First-principles data

KNa2AuO (space group P4/mmm) by r²SCAN (remark: doubtful: it includes the strain energy of another functional's geometry) => K3AuO–Na3AuO mixing energy (Pm-3m endmembers as reference) 28.93 meV/atom